DFT results

HfO₂ with a crystalline Pt₃Mo metal gate, with 7 O/nm² at the interface by r2SCAN (remark: a learned potential made the glass; this method failed its lab check) → effective work function 5.753 eV
ZrO₂ with a crystalline WAlC₂ metal gate, with 7 O/nm² at the interface by r2SCAN (remark: a learned potential made the glass; this method failed its lab check) → effective work function 3.840 eV